[LAK] NbOTe in Cmmm: DOS near E_F (about ±0.2 eV) = 0.646 states/eV per atom
[GFN1-xTB (tight binding)] In3PAs2 in Pmm2, under biaxial strain of +1% in the (001) plane: mean atomic volume = 27.7 Å³/atom